Computed values

Crystal & Symmetry & Case & Theory & Remark & Result \\
\hline
an O vacancy with added N near the interface of amorphous Al2O3 on amorphous InGaZnO4 & - & 1.6 Å into the amorphous InGaZnO4 from interface 2 & HISS & one site in one model; a metastable level in HSE06; the glass itself may hold the carrier; includes a wider rearrangement of the stack; an unsure charge correction; the same calculation in HSE06 missed its lab check & (+3/+2) charge transition level above the VBM of amorphous InGaZnO₄ 2.58 eV \\
amorphous In-Ga-Zn-O (In:Ga:Zn = 3:1:1) & - & O atom (neighbours In at 2.10 Å (which has 5 O), In at 2.16 Å (4 O), In at 2.26 Å (6 O), In at 2.45 Å (6 O); 2.27 Å from the defect) at an O vacancy (charge +2; the missing O was bonded to 3 In; nearest metals In at 2.1 Å, In at 2.2 Å, In at 2.3 Å, In at 3.2 Å and In at 3.3 Å) & HSE06 on r2SCAN geometries & such values missed their lab check; a learned potential made the glass & ¹⁷O C_Q 2.95 MHz; EFG asymmetry parameter η 0.40 \\
otherwise hydrogen-covered (110) surface of silicon & - & reaction SiH2CH3* + H* → SiH2* + CH4(g) (elimination from an adsorbed fragment; the group's CH3 leaves with the other site's H) at two bonded surface atoms (Ge-SiH2CH3 and Ge-H), 1.25 nm² supercell & rev-vdW-DF2//r2SCAN+rVV10 & not checked against measurements & reaction energy (to the separated products, at the best site found) 1.24 eV \\
gaseous [Ca(acac)2]2 & - & acac: acetylacetonato & PBE0-D3(BJ) & - & permanent dipole moment 3.06 D; ε_HOMO -6.25 eV; calculated HOMO/LUMO gap, ΔEH-L 5.13 eV; ZPE 1182.7 kJ mol⁻¹; entropy at 298 K and standard pressure 952 J/(mol K); harmonic frequency of the strongest IR band 1582 1/cm \\
H2 adsorbed on Ru(0001) precovered with 1.9 dmbd per nm² & - & 1.59 nm² cell, dmbd: 2,3-dimethylbutadiene & r2SCAN+rVV10//rev-vdW-DF2 & the same calculation in rev-vdW-DF2 missed its lab check on clean surfaces; an adsorbed state may be short-lived & adsorption energy, with more negative values meaning stronger binding -0.63 eV \\
clean Cu(111) & - & inhibitor layer of aniline (bound by aniline → C6H6N* + ½ H2), 1.48 nm² supercell & optB88-vdW//r2SCAN+rVV10 & r2SCAN+rVV10 missed its lab check on layers' densities and losses; the full layer is unfavourable at 200 °C and 100 Pa & reaction energy per additional molecule on increasing the coverage from 4.7 to 5.4 nm⁻² 0.15 eV; reaction energy per additional molecule on increasing the coverage from 5.4 to 6.1 nm⁻² 4.80 eV \\
amorphous InGaZnO₄ with one O atom replaced by N & - & at an O site with original In–O bond lengths of 2.05, 2.06 and 2.12 Å & HISS & a learned potential made the glass; not checked against measurements, and a related check on crystals missed; a single hole may be bound too weakly; one site in one model; includes a lasting rearrangement of the glass & (+1/0) donor level below the conduction band 1.64 eV; (+1/0) donor level above the valence band 1.65 eV \\
Mg solutes at the symmetric Σ11 (113)[11̄0] tilt boundary in fcc Ir & - & substitutional at Ir site, 8.16 solute atoms/nm² & LAK + Landauer transport & the same calculation in r2SCAN missed its lab check on pure metals' clean boundaries; may not be converged & solute-induced increase in specific grain boundary resistance 0.679 fΩ m²; RA 0.977 fΩ m²; mean electron reflection probability 66.2 %; conductance per area from the Landauer formula 0.6776 ×10¹⁵ S/m² \\
Mg5 cluster adsorbed on monolayer WSe₂ & - & lowest-energy structure found, unreacted with the surface & rev-vdW-DF2 & the same calculation in r2SCAN+rVV10 missed its lab check & Eb = [n E_adatom/slab − E_cluster/slab − (n − 1) E_slab]/n 0.30 eV; adatom detachment energy (one atom, final state an isolated adatom) 0.50 eV; energy per atom relative to the bulk metal 0.81 eV; binding energy per atom relative to free atoms (positive = bound) 0.56 eV; dissociation energy into adsorbed 3-atom and 2-atom clusters 0.58 eV \\
β-MoSi2 & P6222 & interstitial Cl, in the growth that favours it most, with chemical potentials relative to the elements of -1.68 eV for Cl & r2SCAN with HSE06 band edges & an unsure finite-size correction; a lower state may be missing; not checked against measurements & E_form at the VBM (q = +1) 10.41 eV; E_form at the VBM (q = 0) 10.75 eV; E_form at the VBM (q = -1) 11.08 eV; formation energy ΔEf with the Fermi level at the center of the bandgap 10.67 eV \\
α-cristobalite SiO₂(101) surface with 2.4 OSi(CH3)3 and 2.4 OH groups per nm² & - & O atom (in C5H8O2; bonded to H and C; donating an H bond to O) of reacted acetylacetone (enol) (turned into C6H11O2 (with CH3 from the slab, on Si)), coverage 0.61 × 10¹⁴ cm⁻² & HSE06 ΔSCF on r2SCAN+rVV10 geometries & its lab check passed, but had no case like this; one of several forms of this termination; other products may be lower & O 1s core ionization energy (relative to the vacuum level of the surface with no adsorbate, calibrated using one experimental peak) 537.19 eV; EB(O 1s) − EB(substrate O 1s) -0.04 eV \\
CHCC/Mo(321) adsorption system & - & - & r2SCAN+rVV10//rev-vdW-DF2 & the same calculation in rev-vdW-DF2 missed its lab check & formation energy w.r.t. CH₄(g) + H₂(g) 2.59 eV \\